Simulation summary

Within PET-OMat-S (machine-learned potential), N2SSr2 (C2/c) is found to have a bulk modulus of 47 GPa. Hf2Rh4NiPd (Cmmm) was studied in PET-OMat-S (machine-learned potential), where its bulk modulus equals 202 GPa.